DFT results

When Al7As2Sb5 in R3m is calculated with optB86b-vdW (remark: doubtful: it includes the strain energy of another functional's geometry), the heat of formation is -0.22 eV per atom.